Computed values

PBEsol+SOC predicts that LaCuO3 in Pm-3m (at 8 GPa) has a near-Fermi-level density of states (DOS, window half-width ≈ 0.2 eV) of 0.220 states/eV per atom. rMS-RPBEl predicts that ordered Sr₂Al₂.₅Ga₀.₅ in No. 38 has a near-Fermi-level density of states (DOS, window half-width ≈ 0.2 eV) of 0.582 states/eV per atom. HSE06 gives Cu2PbTe3 in Imm2 (at 2 GPa) a near-Fermi-level density of states (DOS, window half-width ≈ 0.2 eV) of 0.098 states/eV per atom. r²SCAN predicts that white tin (tin) (-1.2% uniaxial strain along [001]) has a near-Fermi-level density of states (DOS, window half-width ≈ 0.2 eV) of 0.442 states/eV per atom, a ⟨v_F⟩ of 13.42 10⁵ m/s, an E_strain of 0.881 meV/atom and a σ (uniaxial, tension positive) of -0.658 GPa. AM05 predicts that Mn₄HgGaC₂ in No. 187 (no spin) has a near-Fermi-level density of states (DOS, window half-width ≈ 0.2 eV) of 1.413 states/eV per atom. LDA predicts that NbIr₄Al in No. 216 has a near-Fermi-level density of states (DOS, window half-width ≈ 0.2 eV) of 0.857 states/eV per atom. WC predicts that corundum-type V2O3 in R-3c has a near-Fermi-level density of states (DOS, window half-width ≈ 0.2 eV) of 0.720 states/eV per atom, a spin polarization around the Fermi energy of 54.57 % and a maximum spin magnetic moment on a single atom of 0.956 μB. Experiment gives it an ordered moment of 1.2 μB (for V). PBEsol gives LuCuCoP₂ in No. 119 (on the lattice of LaCuCoP2) a near-Fermi-level density of states (DOS, window half-width ≈ 0.2 eV) of 0.375 states/eV per atom. HSE06 predicts that α-diplatinum silicide (-1% uniaxial strain along [110]) has a near-Fermi-level density of states (DOS, window half-width ≈ 0.2 eV) of 0.200 states/eV per atom, a ⟨v_F⟩ of 12.91 10⁵ m/s, an E_strain of 2.323 meV/atom and a σ (uniaxial, tension positive) of -4.648 GPa. r²SCAN predicts that Mo2RhAg5 in Amm2 has a near-Fermi-level density of states (DOS, window half-width ≈ 0.2 eV) of 0.923 states/eV per atom. PBEsol predicts that SrMgLi₂Ga₂ in No. 164 has a near-Fermi-level density of states (DOS, window half-width ≈ 0.2 eV) of 0.465 states/eV per atom. PBEsol predicts that Nb5W2 in I4/mmm has a near-Fermi-level density of states (DOS, window half-width ≈ 0.2 eV) of 0.916 states/eV per atom. PBEsol predicts that WMo₃CrC₅ in No. 38 has a near-Fermi-level density of states (DOS, window half-width ≈ 0.2 eV) of 0.231 states/eV per atom. r²SCAN gives FeTi₂Si₂ in No. 127 a near-Fermi-level density of states (DOS, window half-width ≈ 0.2 eV) of 0.444 states/eV per atom, a spin polarization around the Fermi energy of -19.71 % and a maximum spin magnetic moment on a single atom of 2.270 μB. HSE06 predicts that Cu₅Hg₂Al in No. 139 has a near-Fermi-level density of states (DOS, window half-width ≈ 0.2 eV) of 0.230 states/eV per atom. r2SCAN+SOC predicts that CsCl-type AgLa in No. 221 (remark: doubtful: the average over energy may be far from the value at the Fermi level itself, and can even change the other way) has a near-Fermi-level density of states (DOS, window half-width ≈ 0.2 eV) of 0.839 states/eV per atom. HSE06 predicts that WMn₂Zn in No. 123 has a near-Fermi-level density of states (DOS, window half-width ≈ 0.2 eV) of 0.408 states/eV per atom, a spin polarization around the Fermi energy of 35.34 % and a maximum spin magnetic moment on a single atom of 3.914 μB. MN12-L predicts that Ti₂Ag in No. 139 (+1.5% uniaxial strain along [100]) has a near-Fermi-level density of states (DOS, window half-width ≈ 0.2 eV) of 0.531 states/eV per atom and a ⟨v_F⟩ of 3.931 10⁵ m/s. vdW-DF-cx gives PtAg in No. 166 (at 5 GPa) a near-Fermi-level density of states (DOS, window half-width ≈ 0.2 eV) of 0.692 states/eV per atom and a ⟨v_F⟩ of 5.232 10⁵ m/s. HSE06+D3(BJ) gives Hf₃S₄Te₂ in No. 164 a near-Fermi-level density of states (DOS, window half-width ≈ 0.2 eV) of 0.114 states/eV per atom. HSE03 gives L12 Cu₃Ag in No. 221 a near-Fermi-level density of states (DOS, window half-width ≈ 0.2 eV) of 0.286 states/eV per atom. r²SCAN predicts that cubic SrNbO₃ (+1.6% biaxial strain in the (111) plane) has a near-Fermi-level density of states (DOS, window half-width ≈ 0.2 eV) of 0.246 states/eV per atom, an E_strain of 5.425 meV/atom and an average in-plane normal stress (+ tensile, − compressive) of 4.289 GPa. r2SCAN-L predicts that Co₃Ni in No. 187 (+0.5% biaxial strain in the (0001) plane) has a near-Fermi-level density of states (DOS, window half-width ≈ 0.2 eV) of 0.896 states/eV per atom, a ⟨v_F⟩ of 3.185 10⁵ m/s, a spin polarization around the Fermi energy of -68.62 %, a maximum spin magnetic moment on a single atom of 1.730 μB, an E_strain of 0.426 meV/atom and an average in-plane normal stress (+ tensile, − compressive) of 2.249 GPa. r²SCAN gives Pd₄Cu₅ in No. 71 a near-Fermi-level density of states (DOS, window half-width ≈ 0.2 eV) of 0.433 states/eV per atom, a Hill-averaged shear modulus G_H of 54.03 GPa, a Hill Young's modulus E_H of 146.7 GPa, a Poisson's ratio (Hill) of 0.358, a polycrystalline longitudinal elastic wave velocity v_l of 4.829 km s⁻¹ and an aggregate shear-wave velocity V_S of 2.271 km s⁻¹.